Simulation summary

Task: estimate the r2SCAN+rVV10 result for Pd<sub>2</sub>PtAs<sub>6</sub> (space group Pbca) (nonmagnetic calculation).
Answer: calculated band gap 0.00 eV

Task: estimate the r²SCAN result for ZrMnGe (space group I4/mmm).
Answer: calculated band gap 0.00 eV

Task: estimate the HSE result for ThOs<sub>2</sub>P<sub>2</sub> (space group P4/nmm).
Answer: calculated band gap 0.00 eV

Q: What does GGA-PBEsol give for Y<sub>2</sub>NiGa (space group Amm2)?
A: The calculated band gap is 0.00 eV.